compound, space group, system, theory, remark, result
an O vacancy near the interface of amorphous Al2O3 on amorphous SiO2, -, "1.4 Å into the amorphous SiO2 from interface 2, at a site bonded to 1 Al + 1 Si", HSE, one site in one model; shallow levels aren't counted, stable charge with the Fermi level at the VBM of amorphous Al2O3 2 e; stable charge with the Fermi level at the CBM of amorphous Al2O3 0.00 e
heavily silicon-doped In₂O₃ (Ia-3) with 6.25% indium-site substitution (1.9×10²¹ cm⁻³), -, "dopants: neutral and periodic, site neighbors: 6 O, lattice: undoped r2SCAN, site symmetry: -3, SOC: off", LAK on r2SCAN geometries, "not checked against measurements; another form is close in energy, and other methods may prefer it", Fermi level above the conduction band edge (undoped host with as many electrons in jellium) 1.660 eV
crystalline ZrF₄, C2/c, etch reaction ZrF4(s) + 3 H2(g) → ZrH3F(g) + 3 HF(g), rev-vdW-DF2//r2SCAN+rVV10, only r2SCAN+rVV10 has a lab check's verdict, overall reaction energy per atom removed 8.89 eV
the gas-phase ion-pair formation e⁻ + CuCl(OH2) → CuCl⁻ + H2O⁺ + e⁻, -, -, B2GP-PLYP-D3(BJ)//ωB97X-D3(BJ), not checked against measurements, thermochemical threshold energy at 0 K 12.38 eV
amorphous Ga-Zn oxide (Ga:Zn = 1:1), -, "O atom (bonded to 1 Ga and 2 Zn at 1.80 to 1.93 Å) (the lower in coupling of 2 such), defect-free, quenched sample 1", r2SCAN with semicore states, such values missed their lab check; a learned potential made the glass, quadrupole coupling C_Q of ¹⁷O 4.68 MHz
gaseous [Ca(OH)2]2, -, -, PBE0-D3(BJ), -, shortest Ca-O distance (centre to ligand) 2.017 Å; longest Ca-O distance (centre to ligand) 2.231 Å; intrinsic atomic orbital charge on the central Ca 1.86 e; Bader charge on the central Ca 1.64 e; distance between the two central atoms 3.406 Å
gas-phase dissociation HfCpF⁺ → HfCp⁺ + F, -, -, ωB97M-V//ωB97X-D3(BJ), not checked against measurements; a ground state's spin is unsure; spin-contaminated, dissociation energy at 0 K 6.38 eV
"substrate-free HfO₂ film 5 cation layers thick, cut parallel to the (001) plane of the tetragonal P42/nmc crystal", -, "indexed with a = 3.6 Å, b = 3.6 Å, c = 5.2 Å, no adsorbates", PBEsol on r2SCAN+rVV10 geometries, not checked against measurements, energy of the crystal that it was cut from relative to the bulk monoclinic (P21/c) phase 134.8 meV per cation
the reaction Al(N(CH3)2)3* + IrCl(CO)3* → Al(N(CH3)2)3Cl* + Ir(CO)3* on Al/Ir-terminated IrAl(110), -, -, rev-vdW-DF2, this method puts whole depositions too far uphill, reaction energy (each species adsorbed separately) -0.47 eV
wurtzite Zn₀.₆₇Mg₀.₃₃O doped with Li on 4.17% of cation sites and charge-compensated by vacancies on 2.08% of the O sites, -, "fully relaxed, single Zn₃₀Mg₁₆Li₂O₄₇ SQS", HSE, the same calculation in r2SCAN+rVV10 missed its lab check, optical permittivity perpendicular to c 3.26; optical permittivity along c 3.32
amorphous SiO2 with 4.1 OH per nm², -, "bis(ethylcyclopentadienyl)ruthenium adsorbed on a full inhibitor layer of butyl(dimethylamino)dimethylsilane (bound by SiMe2(nBu)(NMe2) + H* → SiC6H15* + C2H7N; 2.1 per nm²), less one molecule per cell,, 1.45 nm² cell", optB88-vdW//r2SCAN+rVV10, not checked against measurements; one patch of a glass that a learned potential made; the slab has a lower form, molecular adsorption energy (negative if bound) -1.40 eV
Cu self-diffusion along the coincidence interface of Cu(111) with two sheets of 2H-MoS2, -, "19:12 lattice match, 6.6° rotation, strains of -0.2% and -0.2% in MoS₂", RPBE+D4, the same calculation in r2SCAN missed its lab check; an idealized interface, activation energy including any defect formation (along [-101]) 1.52 eV; activation energy including any defect formation (along [1-21]) 1.52 eV; activation energy in the easiest direction minus the bulk's -1.00 eV
clean Mo(110) single-crystal surface, -, "ordered monolayer of the thiol C6H5F9S (R-SH → RS* + ½ H2, R = 1H,1H,2H,2H-perfluorohexyl), 3.58 × 10¹⁴ molecules/cm², 1 per cell", optB88-vdW on rev-vdW-DF2 geometries, not checked against measurements, "reaction energy per molecule (from the uncoated surface and the gas, negative if favourable) -3.02 eV"
amorphous In2O3, -, "O atom (bonded to 4 In; 3.53 Å from the defect) at interstitial H (charge +1; as a hydroxyl; nearest metals In at 2.5 Å, In at 2.5 Å, In at 2.7 Å, In at 2.8 Å and In at 2.9 Å)", HSE06 on r2SCAN geometries, such values missed their lab check; a learned potential made the glass, quadrupole coupling C_Q of ¹⁷O 1.77 MHz
amorphous Si₃N₄ with 4.3 NH₂ and 4.3 NH per 100 Å² of surface, -, "reaction N-[C3H7Cl2Si]* + MoCl5 → N-MoCl4* + [C3H7Cl2Si]Cl at a full inhibitor layer of trichloro(propyl)silane (bound by Si(nPr)Cl3 + H* → SiC3H7Cl2* + HCl; 2.6 per nm²), 1.16 nm² surface unit cell, gas-phase pressure of 10 Pa", transition-state theory on rev-vdW-DF2//r2SCAN+rVV10, "not checked against measurements; from a constrained structure, not a true saddle; its edge-sharing tetrahedra may be unusually reactive; one patch of a glass that a learned potential made; the slab has a lower form; with estimated vibrations", log10 of the rate constant of the reaction from the adsorbed state in s⁻¹ (400 °C) -16.5
4H-SiC, -, "oxygen-for-carbon substitution adjacent to a hydrogen interstitial, 4H polytype, charge 0, spin 1/2, on the quasi-cubic site of C, about C1 symmetry, nucleus: O with 2 Si at 1.64 to 1.65 Å, part of the defect, 2.61 Å from the atom with the most spin", DD-PBE0 on HSE06 geometries, this charge is never the stable one, isotropic ¹⁷O hyperfine coupling a -19.3 MHz; axial ¹⁷O hyperfine coupling b (A∥ = a + 2b) -7.18 MHz; quadrupole coupling eQVzz/h of ¹⁷O -5.74 MHz; net spin on the atom (in its Voronoi cell) 0.057 electrons
a free-standing (001) film of 10 cation layers cut from α-PbO2-type (Pbcn) GeO2, -, "indexed on a 4.3 × 5.3 × 4.8 Å cell, bare", r2SCAN+rVV10, not checked against measurements, mean bond length of O bound to 2 cations (at the surface) 1.80 Å; mean Bader charge of O bound to 2 cations (at the surface) -1.22 e
Cu₂O(100) slab with 5.6 bridge-bonded OH per nm² (native Cu oxide model), -, "reaction [C4H9O3P]H* + Hf(NMe2)4 → [C4H9O3P]Hf(NMe2)3* + HNMe2 (Hf(NMe2)4 = tetrakis(dimethylamido)hafnium) at a full inhibitor layer of butylphosphonic acid (bound by BuPO3H2 + OH* → PC4H10O3* + H2O; 5.6 per nm²), less one molecule per cell,, 1.43 nm² surface unit cell, gas-phase pressure of 10 Pa", transition-state theory on HSE06-D3(BJ)//r2SCAN+rVV10, "not checked against measurements; a higher saddle may lie on the way; a surface atom is drawn up, over an unknown barrier; from a constrained structure, not a true saddle; includes a rearrangement of the surface; its electronic state is in doubt; other bonds change too; the reference layer relaxed to a lower form; the top may be a constrained point on the way into the layer; with estimated vibrations", log10 of the reverse rate constant in s⁻¹ (250 °C) 2.2
substitutional O on the S site in a freestanding puckered SnS monolayer, -, -, rev-vdW-DF2, an unsure charge correction; such values missed their lab check, transition level above valence band (+2/0) -0.33 eV; transition level below conduction band (+2/0) 1.83 eV; transition level relative to the vacuum level (+2/0) -5.12 eV
one Au atom on free-standing monolayer 1H-TaS2 with one Ta vacancy, -, -, r2SCAN+rVV10 on rev-vdW-DF2 geometries, "this method missed its lab check; noisy, as this method makes the sheet falsely magnetic", "binding energy (at its deepest site, against the free atom, positive if bound) 5.17 eV; energy relative to the free atom (at the transition state for passing through) -3.62 eV; energy relative to an adatom on the pristine sheet (at its deepest site) -3.47 eV; energy relative to an adatom on the pristine sheet (at the transition state for passing through) -1.92 eV"
amorphous InGaZnO_x (In/Ga/Zn molar ratio 2/3/1), -, "Ga atom (neighbours O at 1.82, 1.83, 1.88 and 1.91 Å; H at 2.19 Å; nearest metal Ga at 3.06 Å; 2.19 Å from the defect) at interstitial H (charge 0; as H on metal; nearest metals Zn at 1.8 Å, Ga at 2.2 Å, In at 2.5 Å, Ga at 3.2 Å and Ga at 3.4 Å)", LAK on r2SCAN geometries, a learned potential made the glass; the structure isn't a minimum in HSE06; this form is never the stable one in HSE06, net s spin on the atom (in its PAW sphere) -0.004 electrons; net p spin on the atom (in its PAW sphere) -0.002 electrons; net d spin on the atom (in its PAW sphere) 0.007 electrons
"dissociative (e,2e) ionization of gas-phase SnH₂(SiH₃) to SiH₃⁺ and neutral SnH₂", -, -, PBE0-D3(BJ)//ωB97X-D3(BJ), not checked against measurements, thermochemical threshold energy at 0 K 10.02 eV
SiHBr₃ on a tetragonal MoSi₂(110) surface terminated by both Mo and Si atoms, -, -, detailed balance with unit sticking on rev-vdW-DF2, this method missed its lab check on binding energies, log10 of the desorption rate constant in s⁻¹ (200 °C) -8.0; log10 of the desorption rate constant in s⁻¹ (300 °C) -3.7; log10 of the desorption rate constant in s⁻¹ (400 °C) -0.7
one iodine atom replacing aluminum in the outermost plane of the aluminum-terminated (110) face of gamma-TiAl, -, indexed on the four-atom unit cell, rev-vdW-DF2, -, height of I above the clean surface's top atoms 0.55 Å; displacement of I from the lattice site 0.55 Å; distance from I to the nearest Al 2.99 Å; distance from I to the nearest Ti 3.05 Å; Bader charge of I -0.69 e; largest displacement of a host atom 0.13 Å
SF4 adsorbed on bare Ru(0001), -, "coverage 0.99 per nm², reacted: split into SF3 (on Ru) and F (on Ru), 1 S-F bond opened", rev-vdW-DF2, the same calculation in r2SCAN+rVV10 missed its lab check; other products may be lower, reactive adsorption energy from the gas (negative if exothermic) -1.88 eV
gaseous Si(OH)2(OEt)⁻, -, "singlet, anion of: ethoxodihydroxosilicon", ωB97X-D3(BJ), -, zero-point energy 2.660 eV
rock-salt phase of Al₀.₆₇Sc₀.₃₃N containing 2.08 at.% Be (cation basis) and 2.08 at.% O (anion basis), -, "fully relaxed, single Al₃₁Sc₁₆BeN₄₇O SQS", HSE06 on r2SCAN+rVV10 geometries, not checked against measurements, highest filled level relative to the wurtzite phase's (aligned at the anions) 1.11 eV; lowest empty level relative to the wurtzite phase's (aligned at the anions) -0.87 eV
amorphous InGaZnO_x (In/Ga/Zn molar ratio 3/1/1), -, "14 Zn atoms, non-defective cell, melt-quench realization 2", r²SCAN, not checked against measurements; a learned potential made the glass, "mean initial-state Zn 1s binding-energy shift (of the 9 bonded to 4 O, relative to the mean of all) 0.03 eV; mean initial-state Zn 1s binding-energy shift (of the 5 bonded to 5 O, relative to the mean of all) -0.05 eV"
wurtzite GaN with Ge on 12.5% of the cation sites and compensating vacancies on 4.17% of the cation sites, -, "stress-free, one quasi-random Ga40Ge6N48 cell, uniform polarization reversal through the layered hexagonal structure", r²SCAN, the same calculation in r2SCAN+rVV10 missed its lab check; real films switch at far lower fields, intrinsic coercive field from the path's steepest slope (forward) 37.3 MV/cm; intrinsic coercive field from the path's steepest slope (backward) 36.0 MV/cm
gas-phase reaction e + SiF₂I → SiFI + F⁺ + 2e, -, -, ωB97M-V//ωB97X-D3(BJ), not checked against measurements, thermochemical threshold energy at 0 K 21.94 eV
asymmetric 40.5° grain boundary (5 -14 3)/(-5 -13 6) (Σ23) in CsCl-type ScAl, -, -, LAK + Landauer transport, the same calculation in r2SCAN missed its lab check on pure metals' clean boundaries; may depend on the cell's size, specific resistance 4.57 fΩ m²; mean electron reflection probability 63.2 %; Landauer conductance per area 0.1382 ×10¹⁵ S/m²
"wurtzite ZnO(0001) surface, pre-fluorinated with 5.6 bridging F per nm², onto which 3.7 HF per nm² have been adsorbed", -, cell area 1.08 nm², r2SCAN+rVV10, "a rebuilt layer, which a real surface needn't reach; the polar slab has an unscreened field", "mean Bader charge before the modification (surface Zn bonded to 1 F of the added atoms) 1.31 e; mean Bader charge after the modification (surface Zn bonded to 1 F of the added atoms) 1.36 e; mean length of the intact back bonds to F, O before the modification (surface Zn bonded to 1 F of the added atoms) 2.001 Å; mean length of the intact back bonds to F, O after the modification (surface Zn bonded to 1 F of the added atoms) 2.005 Å"